When a neutral K vacancy (site 2 of 2) in K2WO4 (space group C2/m) (28-atom cell, from the pure elements) is calculated with PBEsol, the defect formation energy is 5.20 eV.